DFT results

compound  system  method  shortest N_ads–Ru_surf bond distance [Å]
NH on O-precovered Ru(0001) (quarter monolayer, hcp hollows, 2×2 periodicity)  adsorbed as the whole molecule, 0.99 per square nanometre  RPBE  2.01